[G0W0 with the Bethe-Salpeter equation (from r2SCAN)] Na2ZrTeO6 [P21/c]: energy of the lowest-lying direct excitonic state at the G₀W₀+BSE level = 4.98 eV
[G0W0 with the Wannier-Mott model (from r2SCAN)] chalcopyrite lithium selenoindate [I-42d]: energy of the lowest-lying direct excitonic state at the G₀W₀+BSE level = 3.04 eV
[G0W0 with the Wannier-Mott model (from r2SCAN)] BaSi2As2 [P42mc] (remark: with the binding by the Wannier-Mott model): energy of the lowest-lying direct excitonic state at the G₀W₀+BSE level = 1.12 eV
[G0W0 with the Bethe-Salpeter equation (from r2SCAN)] silicon(IV) oxide [P6222]: energy of the lowest-lying direct excitonic state at the G₀W₀+BSE level = 8.55 eV, theoretical exciton binding energy included in the optical gap = 1.14 eV
[G0W0 with the Bethe-Salpeter equation (from r2SCAN)] HgGaF5 [C2/c]: energy of the lowest-lying direct excitonic state at the G₀W₀+BSE level = 4.97 eV, theoretical exciton binding energy included in the optical gap = 1.14 eV
[G0W0 with the Bethe-Salpeter equation (from r2SCAN)] LiBe4In4Al5Si6N20 [Pc]: energy of the lowest-lying direct excitonic state at the G₀W₀+BSE level = 4.87 eV, theoretical exciton binding energy included in the optical gap = 0.25 eV
[G0W0 with the Wannier-Mott model (from r2SCAN)] chalcopyrite lithium aluminum ditelluride: energy of the lowest-lying direct excitonic state at the G₀W₀+BSE level = 3.70 eV
[G0W0 with the Bethe-Salpeter equation (from r2SCAN)] SnNbO3F [Pna21]: energy of the lowest-lying direct excitonic state at the G₀W₀+BSE level = 4.27 eV, theoretical exciton binding energy included in the optical gap = 0.85 eV
[G0W0 with the Bethe-Salpeter equation (from r2SCAN)] LiSiBO4 [I-4]: energy of the lowest-lying direct excitonic state at the G₀W₀+BSE level = 9.61 eV, theoretical exciton binding energy included in the optical gap = 1.23 eV
[G0W0 with the Wannier-Mott model (from r2SCAN)] MgCdSe2 [I-42d]: energy of the lowest-lying direct excitonic state at the G₀W₀+BSE level = 3.02 eV
[G0W0 with the Wannier-Mott model (from r2SCAN)] γ-gallium monoselenide: energy of the lowest-lying direct excitonic state at the G₀W₀+BSE level = 2.05 eV